{"compound": "freestanding (100)-oriented ZrO2 thin film 6 cation layers thick, cut from the ferroelectric orthorhombic Pca2_1 phase", "system": "P ∥ c, bare 1×2 slab cell, 1 Ca-for-Zr substitution(s) and 1 O vacancy per 51 Å², dopants mid-film", "method": "LDA on r2SCAN+rVV10 geometries", "remark": "not checked against measurements; the doped film is only metastable; includes a rearrangement of a face", "solution energy (taking up rock-salt CaO and giving off monoclinic ZrO2) [eV per Ca]": 0.906, "magnitude of the change on doping in the vacuum-level step [eV]": 0.35}
{"compound": "unsupported 6-cation-layer slab model of the rutile (P42/mnm) TiO2 (110) surface", "system": "unpassivated slab, 2×1 in-plane supercell, 1 Ca in place of Ti and 1 missing O per 38 Å², dopants in the second cation plane", "method": "LDA on r2SCAN+rVV10 geometries", "remark": "not checked against measurements; includes a move of the O vacancy to the surface", "solution energy (taking up rock-salt CaO and giving off rutile TiO2) [eV per Ca]": 1.546, "change on doping in the vacuum-level step (face near the dopants minus far face) [eV]": -0.24}
{"compound": "unsupported (101) nanosheet comprising 6 cationic layers of t-Hf0.5Zr0.5O2 (P42/nmc)", "system": "hkl referred to a 3.6×3.6×5.2 Å cell, Hf/Zr alternating planes, clean surfaces, 1 Ca substituting Hf and 1 O vacancy per 45 Å², dopants in cation layer 2", "method": "PBEsol on r2SCAN+rVV10 geometries", "remark": "not checked against measurements; the doped film is only metastable", "solution energy (taking up rock-salt CaO and giving off monoclinic HfO2) [eV per Ca]": -0.925, "change on doping in the vacuum-level step (face near the dopants minus far face) [eV]": -0.85}